Within RPBE//r2SCAN+rVV10, the etch step (*O)3SiF + HF(g) + NH3(g) → (*O)2SiF2 + *OH + NH3(g) (HF breaking the Si-O back bond, with NH3 as the proton's relay) on α-quartz SiO<sub>2</sub>(10-10) with 7.6 vicinal silanols per nm² (1.31 nm² surface cell) (remark: not checked against measurements; a better way to the gas may need less; the reference surface relaxed to a lower form) is found to have an energy required to desorb the volatile reaction product of 0.01 eV.